Ga replacing Pt (site 1 of 3) in tetragonal Pt5Ni4Cu (P4/mmm) (20% Ga doping) was studied in LDA, where its D(E) averaged from about 0.4 eV below to about 0.4 eV above EF equals 1.178 states/eV per atom, its near-EF spin polarization equals -18.40 %, its net spin magnetisation per cell equals 2.102 Bohr magnetons and its maximum site-projected spin moment equals 0.611 Bohr magnetons.
monoclinic Ge3Si4C3 (Cm) was studied in LDA, where its D(E) averaged from about 0.4 eV below to about 0.4 eV above EF equals 0.101 states/eV per atom.
A neutral Ti antisite on the Al site in tetragonal TiGaAl (I4_1/amd) (24-atom supercell) was studied in MGGAC, where its D(E) averaged from about 0.4 eV below to about 0.4 eV above EF equals 0.478 states/eV per atom.
As substituting for Co in MnCo2Ge (Fm-3m) (25% As) was studied in r2SCAN, where its D(E) averaged from about 0.4 eV below to about 0.4 eV above EF equals 0.553 states/eV per atom, its near-EF spin polarization equals -24.97 %, its net spin magnetisation per cell equals 10.07 Bohr magnetons and its maximum site-projected spin moment equals 3.681 Bohr magnetons.
Within optPBE-vdW, W replacing Au in β-Ti3Au (Pm-3n) (6.25% W doping) is found to have a D(E) averaged from about 0.4 eV below to about 0.4 eV above EF of 1.237 states/eV per atom.
A neutral Au antisite on the Ti site (8-fold site) in tetragonal ordered TiPdAuIn0.5Al0.5 (P-4m2) (32-atom supercell) was studied in rev-vdW-DF2 (remark: doubtful: the average over energy may be far from the value at the Fermi level itself, and can even change the other way), where its D(E) averaged from about 0.4 eV below to about 0.4 eV above EF equals 0.605 states/eV per atom.
rhombohedral In3Se4 (R-3m) was studied in optB88-vdW, where its D(E) averaged from about 0.4 eV below to about 0.4 eV above EF equals 0.225 states/eV per atom.
Within SCAN+rVV10, La2RuAgC (P4/mmm) is found to have a D(E) averaged from about 0.4 eV below to about 0.4 eV above EF of 0.481 states/eV per atom.
Within r²SCAN+SOC, Zr7TaC4N4 (Pm) is found to have a D(E) averaged from about 0.4 eV below to about 0.4 eV above EF of 0.291 states/eV per atom.
tetragonal La6AlBi (P4/mmm) was studied in optB86b-vdW, where its D(E) averaged from about 0.4 eV below to about 0.4 eV above EF equals 1.266 states/eV per atom.
A neutral La vacancy (8-fold site) in tetragonal La3Sn4Bi (I4/mcm) (32-atom supercell) was studied in HSE06, where its D(E) averaged from about 0.4 eV below to about 0.4 eV above EF equals 0.424 states/eV per atom.
Within MS1, Sb substituting for As in ScZr2As (Cmcm) (1 in 6) is found to have a D(E) averaged from about 0.4 eV below to about 0.4 eV above EF of 0.830 states/eV per atom.
Within LDA, SnGe5 (P-3m1) is found to have a D(E) averaged from about 0.4 eV below to about 0.4 eV above EF of 0.135 states/eV per atom.
Within AM05, Fe replacing Ru in tetragonal Ca2RuNiGe2 (P-4m2) (1 in every 4 substituted) is found to have a D(E) averaged from about 0.4 eV below to about 0.4 eV above EF of 0.677 states/eV per atom, a near-EF spin polarization of 2.05 %, a net spin magnetisation per cell of 1.931 Bohr magnetons and a maximum site-projected spin moment of 1.859 Bohr magnetons.
A neutral Ga vacancy (next to 10 Ga, 1 Sr and 3 Zn) in SrZn3Ga9 (P-1) (26-atom cell) was studied in WC, where its D(E) averaged from about 0.4 eV below to about 0.4 eV above EF equals 0.351 states/eV per atom.
Y at a substitutional site in α-Cr (1 in every 32 substituted) was studied in r²SCAN+SOC, where its D(E) averaged from about 0.4 eV below to about 0.4 eV above EF equals 0.670 states/eV per atom.
Within rMS-RPBEl, Be replacing Si in tetragonal Hf2Si (I4/mcm) (1 in every 8 substituted) is found to have a D(E) averaged from about 0.4 eV below to about 0.4 eV above EF of 0.623 states/eV per atom.
Within BLYP, tetragonal Mg2YPt9 (P4/mmm) is found to have a D(E) averaged from about 0.4 eV below to about 0.4 eV above EF of 0.769 states/eV per atom.
Within HSE12s, a neutral Sc vacancy (6-fold site) in orthorhombic Sc3Fe4Ge2Si2 (Immm) (33-atom supercell) (remark: not the ground state; doubtful: the run may have ended in a false, metastable or unconverged electronic or spin state) is found to have a D(E) averaged from about 0.4 eV below to about 0.4 eV above EF of 0.345 states/eV per atom, a near-EF spin polarization of -26.23 %, a net spin magnetisation per cell of 34.76 Bohr magnetons and a maximum site-projected spin moment of 3.260 Bohr magnetons.
A neutral Ge vacancy in tetragonal GaGe2Sb (I-42d) (32-atom supercell) was studied in HSE06, where its D(E) averaged from about 0.4 eV below to about 0.4 eV above EF equals 0.030 states/eV per atom.
Si replacing C (site 3 of 3) in tetragonal Zr8C4O (P-4m2) (1 in every 8 substituted) was studied in TM, where its D(E) averaged from about 0.4 eV below to about 0.4 eV above EF equals 0.555 states/eV per atom.
Within PBEsol, LaPd (Pnma) is found to have a D(E) averaged from about 0.4 eV below to about 0.4 eV above EF of 0.758 states/eV per atom.
Within AM05, cubic Sc6In2N (Fm-3m) is found to have a D(E) averaged from about 0.4 eV below to about 0.4 eV above EF of 0.905 states/eV per atom.
Within r²SCAN+SOC, Re replacing Si in trigonal TaSi2 (P3_112) (1 in every 18 substituted) is found to have a D(E) averaged from about 0.4 eV below to about 0.4 eV above EF of 0.332 states/eV per atom.